First-principles data

compound, symmetry, method, remark, result, expt.
Li2 N1 P1 Pb1, "P4/mmm, #123", r²SCAN+D3(BJ), -, density of states within about 0.2 eV of the Fermi level 0.482 states/eV per atom, -
diamond (carbon), -, r²SCAN+rVV10, without LO-TO splitting, top optical phonon 1326 cm⁻¹, "highest zone-centre phonon = 1331 cm⁻¹ (diamond, Raman)"